DFT results

Calculations on the (311) surface of Ti15W17 (Fm-3m) with r²SCAN yield a surface energy per unit area of 2.9 J/m^2.